First-principles data

Crystal, Symmetry, Case, Method, Remark, Substitution energy [eV]
MgAg₂Sn, P4/mmm, "point defect In_Sn, 1 in 8", TM, doubtful: it includes the strain energy of another functional's geometry, 0.13
YSeO₃F, P2₁/c, "point defect S_Se, 1 in 4", r2SCAN+rVV10, -, -1.09
Cd5S2Se2Te, Cm, "Sb substituting for Te, 1 in 4", PBEsol, doubtful: it relaxed to a cell whose proportions differ from the given one's by over 8%, 1.51
ScPdNiSi₃, C2/m, "point defect In_Pd, 1 in 8", r2SCAN+SOC, doubtful: it includes the strain energy of another functional's geometry, 1.63
bcc Fe, -, "point defect W_Fe, 1 in 32", PBEsol, -, 0.00
VNiP, P-62m, "point defect Se_P (3-fold site), 1 in 9", AM05, doubtful: it includes the strain energy of another functional's geometry, 1.96
B2 CoAl, Pm-3m, "point defect Ta_Co, 1 in 16", SOGGA, doubtful: it includes the strain energy of another functional's geometry, 3.17
Sn₂Ge₃, C2, "point defect In_Sn (next to 2 Ge and 2 Sn), 1 in 12", r²SCAN, -, 0.27